Calculated properties

Zr6MnIn2 (space group P-62m), neutral In-on-Zr antisite (14-fold site), 27-atom cell by HSE → density of electronic states g(E) within roughly 0.4 eV on either side of the Fermi level 0.785 states/eV per atom